{"formula": "Pt(001)/P4mm-BaTiO₃(001)/Pt(001) junction in short circuit", "case": "17 cation planes, TiO₂ termination, platinum (fcc) strained to fit the film, abrupt single-domain model, tin replacing every outermost cation at the top interface, polarization pointing to the top", "xc": "LDA on r²SCAN+rVV10 geometries", "remark": "not checked against measurements; carriers spilled into the film in r2SCAN+rVV10, so barriers and fields reflect a pinned band edge, not the interface in the reference capacitor", "top-interface CBO shift from the stoichiometric-interface value [eV]": 1.59}
{"formula": "short-circuited Pt(111)/Hf₀.₅Zr₀.₅O₂(111)/Pt(111) capacitor with the film in the ferroelectric Pca2_1 phase", "case": "6 cation planes thick, ordered alloy, fcc Pt strained to fit the film, abrupt single-domain model, polarization counted from cubic fluorite, with Si in place of all the outermost cations at its top interface, polarized toward the top interface", "xc": "TASK on r²SCAN+rVV10 geometries", "remark": "not checked against measurements; an electrode reconstructed; rough, as the potential in the film isn't linear; an electrode reconstructed in the reference capacitor", "top-interface CBO shift from the stoichiometric-interface value [eV]": -0.59}
{"formula": "zero-bias MIM junction of FE Hf₀.₅Zr₀.₅O₂(001) (Pca2_1) with Mo(110) on both sides", "case": "8 cation planes thick, ordered alloy, bcc Mo strained to fit the film, abrupt single-domain model, polarization counted from cubic fluorite, with W in place of all the outermost cations and 1 O added for each outermost cation at its top interface, polarized toward the top interface", "xc": "TASK on r²SCAN+rVV10 geometries", "remark": "not checked against measurements", "top-interface CBO shift from the stoichiometric-interface value [eV]": 0.18}
{"formula": "orthorhombic (Pca2_1) Hf₀.₅Zr₀.₅O₂(001) ferroelectric capacitor with O-terminated IrO₂(100) electrodes at zero bias", "case": "8 cation planes thick, ordered alloy, rutile IrO2 strained to fit the film, abrupt single-domain model, polarization counted from cubic fluorite, with 1/2 O added and 1/2 H added for each outermost cation at its top interface, polarized away from the top interface", "xc": "TASK on r²SCAN+rVV10 geometries", "remark": "not checked against measurements; the reference film became distorted at an interface", "top-interface CBO shift from the stoichiometric-interface value [eV]": 0.23}
{"formula": "WZ Al₀.₆₇Sc₀.₃₃N(0001) between (0001)-oriented ruthenium plates with no voltage across them", "case": "8 cation planes thick, ordered alloy with zigzag chains of the rarer cation, hcp Ru strained to fit the film, abrupt single-domain model, with 1/3 N removed for each outermost cation at its top interface, polarized away from the top interface", "xc": "TASK on r²SCAN+rVV10 geometries", "remark": "not checked against measurements", "top-interface CBO shift from the stoichiometric-interface value [eV]": -0.18}
{"formula": "a shorted capacitor of polar (Pca21) ZrO2 (001) between W(110) electrodes", "case": "8 cation planes thick, bcc W strained to fit the film, abrupt single-domain model, polarization counted from cubic fluorite, with 1/2 O removed and 1/2 N added for each outermost cation at its top interface, polarized toward the top interface", "xc": "LDA on r²SCAN+rVV10 geometries", "remark": "not checked against measurements", "top-interface CBO shift from the stoichiometric-interface value [eV]": -0.52}
{"formula": "a shorted capacitor of polar (Pca21) ZrO2 (111) between Ru(0001) electrodes", "case": "6 cation planes thick, hcp Ru strained to fit the film, abrupt single-domain model, polarization counted from cubic fluorite, with 1/2 O added and 1/2 H added for each outermost cation at its top interface, polarized away from the top interface", "xc": "r²SCAN+rVV10", "remark": "not checked against measurements", "top-interface CBO shift from the stoichiometric-interface value [eV]": 0.35}
{"formula": "a shorted capacitor of polar (Pca21) Hf0.5Zr0.5O2 (001) between Si-ended CoSi2(001) electrodes", "case": "8 cation planes thick, ordered alloy, fluorite-type CoSi2 strained to fit the film, abrupt single-domain model, polarization counted from cubic fluorite, with 1/2 H added for each outermost cation at its top interface, polarized away from the top interface", "xc": "PBEsol on r²SCAN+rVV10 geometries", "remark": "not checked against measurements; the electrode is strained by up to 5.1%", "top-interface CBO shift from the stoichiometric-interface value [eV]": -0.17}
{"formula": "zero-bias MIM junction of FE Hf₀.₅Zr₀.₅O₂(001) (Pca2_1) with W(110) on both sides", "case": "8 cation planes thick, ordered alloy, bcc W strained to fit the film, abrupt single-domain model, polarization counted from cubic fluorite, with Ti in place of all the outermost cations at its top interface, polarized away from the top interface", "xc": "LDA on r²SCAN+rVV10 geometries", "remark": "not checked against measurements", "top-interface CBO shift from the stoichiometric-interface value [eV]": 0.26}
{"formula": "a shorted capacitor of polar (Pca21) Hf0.5Zr0.5O2 (001) between RuAl(110) electrodes", "case": "8 cation planes thick, ordered alloy, CsCl-type RuAl strained to fit the film, abrupt single-domain model, polarization counted from cubic fluorite, with 1/2 N added for each outermost cation at its top interface, polarized away from the top interface", "xc": "TASK on r²SCAN+rVV10 geometries", "remark": "not checked against measurements", "top-interface CBO shift from the stoichiometric-interface value [eV]": 0.12}
{"formula": "short-circuited Ir(111)/Hf₀.₅Zr₀.₅O₂(111)/Ir(111) capacitor with the film in the ferroelectric Pca2_1 phase", "case": "6 cation planes thick, ordered alloy, fcc Ir strained to fit the film, abrupt single-domain model, polarization counted from cubic fluorite, with 1/2 N added for each outermost cation at its top interface, polarized away from the top interface", "xc": "PBEsol on r²SCAN+rVV10 geometries", "remark": "not checked against measurements", "top-interface CBO shift from the stoichiometric-interface value [eV]": 0.63}
{"formula": "short-circuited Rh(111)/Hf₀.₅Zr₀.₅O₂(111)/Rh(111) capacitor with the film in the ferroelectric Pca2_1 phase", "case": "6 cation planes thick, ordered alloy, fcc Rh strained to fit the film, abrupt single-domain model, polarization counted from cubic fluorite, with 1/2 O removed for each outermost cation at its top interface, polarized toward the top interface", "xc": "LDA on r²SCAN+rVV10 geometries", "remark": "not checked against measurements", "top-interface CBO shift from the stoichiometric-interface value [eV]": -0.26}